Relaxed structures from a DFT study of a Si vacancy near the interface of SiO2 on 4H-SiC(1-100)

They can include metastable forms and reference structures, such as a clean host or a free molecule. Learned potentials proposed many of the starting structures, and made any amorphous part.

A periodic cell (C80H4O69Si111, charge -4), relaxed in HSE06:
264
Lattice="12.3112 0 0 0 10.0772 0 -0.1149 0.7693 25.09" pbc="T T T"
Si 7.538 5.096 0.206
Si 4.444 5.537 0.158
C 7.736 7.029 0.212
C 1.457 7.197 0.215
C 4.608 7.378 0.159
Si 1.505 5.265 0.337
H 3.004 10.064 0.251
Si 10.725 5.108 0.389
C 10.727 7.003 0.384
Si 5.014 2.853 0.568
C 5.895 4.607 0.932
C 9.105 4.52 1.14
C 3.061 4.951 1.141
Si 6.166 7.822 1.062
Si 0.048 2.625 1.22
C 12.293 4.53 1.187
Si 9.197 7.738 1.2
Si 3.025 7.764 1.163
Si 12.268 7.756 1.18
C 9.19 9.617 1.199
C 12.22 9.616 1.213
C 6.184 9.666 1.183
Si 9.152 2.657 1.287
C 3.015 9.619 1.256
Si 4.587 0.247 2.036
Si 1.488 0.242 2.08
Si 7.671 0.232 2.117
Si 10.717 0.205 2.099
C 4.612 2.023 2.075
C 10.752 2.092 2.067
C 1.393 2.012 2.164
C 7.8 1.998 2.195
Si 6.044 5.154 2.795
C 6.13 7.088 2.845
Si 3.036 5.234 2.888
Si 9.148 5.185 2.91
Si 12.282 5.185 2.942
C 9.194 7.089 2.959
C 12.278 7.094 2.954
C 3.036 7.152 2.974
Si 4.568 2.671 3.712
Si 1.511 2.677 3.785
Si 7.641 2.667 3.805
Si 10.736 2.68 3.83
C 1.503 4.587 3.843
C 4.561 4.579 3.796
C 7.606 4.576 3.784
C 10.71 4.58 3.82
Si 7.638 7.716 3.798
Si 10.738 7.731 3.822
Si 1.507 7.75 3.834
Si 4.59 7.752 3.776
C 4.592 9.624 3.833
C 1.485 9.613 3.867
C 7.652 9.586 3.874
C 10.725 9.619 3.869
Si 3.041 0.185 4.683
Si 6.114 0.191 4.693
Si 9.183 0.189 4.719
Si 12.274 0.2 4.714
C 3.043 2.069 4.723
C 6.106 2.071 4.727
C 9.204 2.078 4.777
C 12.26 2.086 4.77
Si 4.576 5.204 5.544
Si 1.496 5.209 5.59
Si 7.633 5.203 5.55
Si 10.722 5.211 5.577
C 1.495 7.103 5.635
C 4.59 7.105 5.587
C 7.654 7.096 5.6
C 10.734 7.107 5.618
Si 3.035 2.69 6.449
Si 6.116 2.688 6.445
Si 9.207 2.695 6.5
Si 12.255 2.698 6.491
C 3.042 4.584 6.5
C 6.104 4.579 6.471
C 9.188 4.588 6.487
C 12.253 4.59 6.509
Si 3.049 7.732 6.466
Si 6.122 7.735 6.458
Si 9.192 7.736 6.472
Si 12.268 7.737 6.491
C 3.037 9.619 6.497
C 6.123 9.62 6.498
C 9.202 9.622 6.518
C 12.264 9.623 6.516
C 4.579 2.068 7.345
Si 4.579 10.252 7.34
C 1.485 2.072 7.377
C 7.656 2.072 7.379
C 10.739 2.082 7.445
Si 1.496 10.257 7.359
Si 7.66 10.258 7.359
Si 10.738 10.263 7.388
Si 6.111 5.216 8.212
Si 9.195 5.222 8.242
Si 3.043 5.214 8.259
Si 12.248 5.22 8.265
C 3.052 7.109 8.283
C 6.136 7.108 8.255
C 9.2 7.115 8.277
C 12.259 7.113 8.303
Si 1.477 2.69 9.115
Si 4.583 2.697 9.067
Si 7.654 2.701 9.114
C 7.644 4.59 9.102
Si 1.503 7.737 9.141
Si 4.613 7.726 9.13
Si 7.665 7.744 9.14
C 4.587 9.609 9.131
Si 10.74 2.708 9.191
C 1.477 4.582 9.153
C 4.598 4.588 9.171
C 10.714 4.602 9.221
Si 10.719 7.744 9.174
C 1.49 9.623 9.166
C 7.672 9.628 9.157
C 10.745 9.632 9.191
C 3.043 2.041 9.92
C 6.099 2.065 9.967
C 9.183 2.076 10.041
Si 3.051 10.222 9.993
Si 6.119 10.259 9.981
Si 9.207 10.271 10.04
C -0.021 2.093 10.126
Si -0.033 10.266 10.076
Si 7.641 5.231 10.829
Si 1.472 5.231 10.9
C 1.508 7.122 10.939
C 4.659 7.111 10.937
C 7.673 7.131 10.946
Si 4.639 5.217 10.958
Si 10.704 5.254 11.005
C 10.7 7.148 11.003
Si 3.025 2.696 11.598
Si 6.061 2.675 11.698
C 3.024 4.584 11.739
Si 9.198 2.686 11.789
C 9.109 4.565 11.786
Si 3.102 7.693 11.763
Si -0.04 7.756 11.805
Si 6.168 7.804 11.825
C 3.067 9.566 11.794
C 6.131 9.679 11.764
C 9.214 9.696 11.847
Si -0.021 2.748 11.916
C 6.198 4.548 11.853
C 12.255 4.645 11.927
Si 9.166 7.818 11.867
C -0.027 9.621 11.894
C 4.507 2.094 12.59
C 7.592 2.127 12.64
Si 4.583 10.28 12.637
C 1.608 2.053 12.656
C 10.727 2.089 12.72
Si 1.564 10.224 12.674
Si 7.64 10.337 12.66
Si 10.756 10.294 12.786
O 8.685 4.943 13.144
O 3.269 6.926 13.228
O 12.225 7.097 13.316
Si 2.977 5.336 13.425
Si 7.141 4.447 13.497
O 6.381 7.518 13.47
O 8.969 7.575 13.513
Si 0.077 5.5 13.598
H 10.662 2.476 13.744
O 2.115 2.519 13.944
O 7.303 2.841 13.882
H 4.62 9.84 14.049
Si 3.753 2.786 14.107
O 1.558 5.249 14.184
O 1.729 9.734 14.219
O 7.605 9.742 14.186
O 3.985 4.411 14.318
Si 7.656 8.117 14.326
O 10.83 9.856 14.379
O 6.626 5.126 14.84
O 11.406 5.08 14.816
O 4.19 2.116 15.489
O 2.81 7.77 15.747
Si 1.78 9.028 15.659
O 7.671 7.856 15.928
Si 11.203 9.445 15.9
O 0.256 8.561 15.977
Si 11.362 4.696 16.382
Si 6.123 5.185 16.364
O 11.034 3.115 16.497
O 5.096 6.439 16.46
O 9.98 8.698 16.613
O 2.311 10.126 16.738
O 11.525 0.647 16.817
Si 4.008 7.558 16.834
Si 4.207 2.873 16.915
O 5.499 3.815 16.955
O 2.977 3.893 17.128
O 10.152 5.482 17.085
O 4.648 9.058 17.075
O 0.47 4.944 17.157
O 7.452 5.288 17.223
Si 8.525 8.379 17.242
Si 11.731 2.056 17.505
O 0.975 2.444 17.694
Si 3.615 10.176 17.711
O 4.205 1.597 17.919
Si 1.553 3.95 17.878
Si 8.817 5.547 18.001
O 7.816 9.665 17.972
O 3.278 7.146 18.216
O 8.686 7.154 18.324
O 11.115 2.175 18.974
O 8.905 4.364 19.11
O 3.21 9.631 19.174
O 1.819 4.341 19.405
Si 8.045 10.221 19.529
Si 3.355 8.053 19.57
O 9.614 9.814 19.649
O 7.925 1.812 19.778
O 4.841 7.819 20.119
Si 8.577 3.284 20.321
O 2.082 7.658 20.432
O 11.716 8.21 20.361
O 7.02 9.341 20.458
Si 11.33 2.214 20.591
Si 10.684 9.404 20.802
Si 1.275 4.395 20.95
O 0.421 5.783 21.043
O 11.536 0.686 21.075
O 9.938 2.864 21.085
O 0.253 3.13 21.063
Si 0.632 7.391 21.099
Si 6.096 8.115 21.111
O 6.9 6.713 21.254
O 7.772 4.231 21.373
O 2.543 4.274 21.947
O 9.677 8.974 21.963
Si 7.787 5.68 22.173
O 9.229 6.451 22.289
O 5.441 8.459 22.509
O 0.658 7.945 22.577
Si 9.364 7.88 23.1
O 2.921 9.077 23.111
Si 2.943 4.693 23.523
O 4.01 5.936 23.625
O 7.323 5.443 23.688
Si 1.409 8.854 23.693
Si 4.454 9.062 23.651
O 0.729 10.343 23.669
O 4.991 10.597 23.719
O 7.653 0.912 23.888
O 10.484 0.869 23.913
O 7.977 8.181 23.904
O 1.48 5.272 23.959
H 10.647 5.483 24.057
O 10.639 8.085 24.058
O 3.674 3.57 24.414
Si 11.969 1.051 24.617
Si 6.186 1.174 24.617
Si 9.067 1.211 24.657
O 5.977 2.759 24.725
O -0.081 2.652 24.791
O 9.102 2.824 24.844

A periodic cell (C80H4O69Si111, charge -1, net moment 1 μB), relaxed in HSE06:
264
Lattice="12.3112 0 0 0 10.0772 0 -0.1149 0.7693 25.09" pbc="T T T"
O 8.863 2.057 0.142
Si 7.587 5.079 0.23
Si 4.508 5.296 0.172
C 4.607 7.23 0.171
H 3.034 10.058 0.211
Si 1.458 5.321 0.329
C 7.723 7.031 0.256
C 1.486 7.215 0.263
Si 10.732 5.153 0.362
C 10.737 7.043 0.387
Si 3.01 2.813 1.107
C 5.716 2.855 1.072
C 5.993 4.395 1.059
C 9.158 4.585 1.147
Si 6.168 7.795 1.097
Si 12.29 2.659 1.186
C 12.289 4.545 1.187
C 3.014 4.702 1.179
Si 9.197 7.723 1.25
Si 3.06 7.785 1.157
Si 12.268 7.77 1.206
C 12.223 9.645 1.224
C 3.052 9.66 1.234
C 9.175 9.6 1.271
C 6.184 9.684 1.26
Si 9.148 2.788 1.579
C 4.614 2.204 1.91
Si 4.617 0.252 2.045
C 1.539 2.096 2.035
Si 1.495 0.204 2.059
Si 10.712 0.171 2.142
C 10.792 2.054 2.118
Si 7.685 0.199 2.262
Si 6.113 5.161 2.876
Si 9.171 5.202 2.94
C 3.058 7.137 2.932
C 6.15 7.076 2.859
Si 3.049 5.25 2.951
Si 12.279 5.193 2.961
C 9.222 7.084 2.994
C 12.29 7.093 2.959
Si 7.835 2.62 3.565
Si 1.538 2.701 3.816
Si 4.633 2.713 3.757
C 1.518 4.59 3.844
C 4.584 4.594 3.809
C 7.637 4.566 3.8
C 10.735 4.567 3.83
Si 1.518 7.741 3.831
Si 4.618 7.743 3.781
Si 7.669 7.671 3.85
C 1.508 9.629 3.833
C 4.605 9.641 3.814
Si 10.769 2.673 3.862
Si 10.754 7.714 3.859
C 10.751 9.593 3.888
C 7.677 9.509 3.952
C 6.198 2.059 4.575
Si -0.019 0.172 4.735
Si 3.064 0.175 4.696
Si 6.15 0.17 4.709
C 9.24 2.019 4.719
C 0.011 2.067 4.726
C 3.089 2.071 4.664
Si 9.211 10.214 4.763
Si 1.515 5.212 5.614
Si 4.602 5.213 5.574
Si 7.66 5.174 5.568
Si 10.744 5.199 5.598
C 1.52 7.107 5.614
C 4.609 7.112 5.574
C 7.678 7.058 5.624
C 10.758 7.089 5.629
Si 3.072 2.689 6.441
Si 6.168 2.675 6.375
Si -0.014 2.687 6.483
Si 9.219 2.671 6.462
C -0.03 4.577 6.5
C 3.064 4.581 6.488
C 6.125 4.559 6.453
C 9.214 4.56 6.477
Si -0.022 7.723 6.506
Si 3.071 7.728 6.476
Si 6.149 7.723 6.47
Si 9.213 7.708 6.499
C -0.016 9.61 6.508
C 3.057 9.616 6.478
C 6.139 9.613 6.489
C 9.232 9.592 6.532
C 1.525 2.062 7.345
C 4.622 2.058 7.284
C 7.677 2.053 7.331
Si 4.603 10.242 7.342
C 10.766 2.064 7.388
Si 1.521 10.245 7.369
Si 7.684 10.238 7.363
Si 10.764 10.242 7.397
Si 6.132 5.198 8.212
Si 9.216 5.2 8.247
C 6.151 7.093 8.243
Si 3.064 5.205 8.268
Si 12.27 5.206 8.274
C -0.028 7.099 8.293
C 3.07 7.1 8.266
C 9.221 7.091 8.277
Si 4.615 2.686 9.04
Si 1.505 2.679 9.107
Si 7.672 2.685 9.091
C 1.5 4.57 9.141
C 7.663 4.572 9.083
Si 1.523 7.725 9.145
Si 4.631 7.714 9.132
Si 7.683 7.725 9.143
C 4.604 9.598 9.114
C 7.69 9.612 9.141
Si 10.763 2.692 9.166
C 4.618 4.574 9.153
C 10.736 4.583 9.204
Si 10.739 7.727 9.181
C 1.513 9.612 9.152
C 10.77 9.616 9.179
C 3.074 2.029 9.888
C 6.121 2.05 9.936
C 9.204 2.06 10.002
Si 3.073 10.21 9.994
Si 6.138 10.245 9.975
Si 9.226 10.255 10.033
C 0.001 2.079 10.091
Si -0.011 10.252 10.075
Si 7.656 5.216 10.822
Si 1.49 5.218 10.901
C 1.526 7.109 10.926
C 4.673 7.097 10.922
C 7.687 7.115 10.931
Si 4.656 5.203 10.957
Si 10.722 5.239 11.003
C 10.717 7.132 10.992
Si 3.049 2.684 11.582
Si 6.077 2.661 11.682
C 3.042 4.572 11.725
C 6.146 9.665 11.746
Si 9.216 2.671 11.767
C 6.214 4.532 11.834
C 9.125 4.549 11.767
Si -0.023 7.744 11.8
Si 3.118 7.68 11.761
Si 6.183 7.791 11.818
C 3.084 9.553 11.782
C 9.229 9.681 11.827
Si -0.002 2.736 11.899
C -0.039 4.632 11.913
Si 9.179 7.804 11.864
C -0.01 9.609 11.877
C 1.626 2.037 12.627
C 4.526 2.08 12.569
C 7.611 2.111 12.612
Si 4.601 10.267 12.631
Si 7.656 10.323 12.646
C 10.744 2.075 12.689
Si 1.579 10.209 12.67
Si 10.769 10.281 12.774
O 8.698 4.931 13.12
O 3.283 6.91 13.218
O 12.245 7.084 13.302
Si 2.99 5.32 13.424
Si 7.157 4.433 13.49
O 6.389 7.504 13.452
O 8.973 7.562 13.501
Si 0.086 5.488 13.595
H 10.676 2.469 13.712
O 2.131 2.512 13.909
O 7.322 2.823 13.852
H 4.639 9.824 14.04
Si 3.769 2.77 14.095
O 1.567 5.229 14.173
O 1.736 9.714 14.207
O 7.614 9.73 14.167
O 4.002 4.394 14.303
Si 7.659 8.105 14.318
O 10.825 9.839 14.356
O 6.631 5.109 14.827
O 11.393 5.074 14.792
O 4.19 2.095 15.476
Si 1.764 9.018 15.657
O 2.786 7.754 15.757
O 7.655 7.852 15.917
Si 11.186 9.44 15.886
O 0.237 8.556 15.964
Si 6.103 5.177 16.347
Si 11.331 4.7 16.361
O 5.075 6.429 16.435
O 10.997 3.122 16.481
O 9.956 8.71 16.605
O 2.294 10.123 16.729
O 11.508 0.65 16.787
Si 3.993 7.545 16.831
Si 4.193 2.858 16.902
O 5.477 3.811 16.942
O 2.946 3.863 17.106
O 0.446 4.946 17.126
O 10.126 5.489 17.073
O 4.63 9.045 17.078
O 7.425 5.294 17.217
Si 8.501 8.389 17.23
Si 11.68 2.055 17.485
O 0.916 2.448 17.725
Si 3.598 10.171 17.699
Si 1.52 3.946 17.841
O 4.192 1.589 17.913
Si 8.789 5.565 17.982
O 7.782 9.676 17.958
O 3.286 7.13 18.231
O 8.66 7.169 18.32
O 11.019 2.142 18.945
O 8.865 4.399 19.12
O 3.188 9.63 19.168
O 1.78 4.37 19.373
Si 7.987 10.251 19.501
Si 3.315 8.058 19.563
O 9.549 9.829 19.668
O 7.86 1.839 19.769
O 4.764 7.822 20.215
Si 8.518 3.311 20.302
O 2.026 7.681 20.427
O 11.645 8.225 20.426
O 6.962 9.374 20.448
Si 11.238 2.212 20.549
Si 10.611 9.431 20.816
Si 1.174 4.391 20.873
O 0.157 3.142 21.008
O 0.369 5.795 21.049
O 11.465 0.708 21.105
O 9.864 2.869 21.084
Si 0.586 7.403 21.094
Si 6.057 8.166 21.119
O 6.858 6.768 21.335
O 7.736 4.266 21.392
O 2.399 4.196 21.94
O 9.607 9.037 22.007
Si 7.756 5.704 22.189
O 9.196 6.482 22.354
O 5.453 8.578 22.546
O 0.665 7.924 22.602
Si 9.322 7.927 23.121
O 2.911 9.126 23.198
Si 2.708 4.553 23.494
O 4.055 5.465 23.74
O 7.304 5.45 23.727
Si 1.38 8.856 23.692
Si 4.455 9.084 23.694
O 0.635 10.319 23.696
O 1.424 5.458 23.914
O 4.918 10.654 23.905
O 7.554 1.033 23.977
O 10.37 1.051 24.017
H 10.683 5.511 24.037
O 7.947 8.211 23.97
O 10.607 8.169 24.079
O 2.832 3.299 24.549
Si 11.903 1.079 24.619
Si 6.125 1.273 24.753
Si 8.954 1.27 24.802
O -0.095 2.684 24.79
O 5.916 2.912 25.02
